DFT results

orthorhombic CsPo (space group Pbam, orthorhombic) by HSE => longest distance from Po to its first shell of neighbours 2.980 Å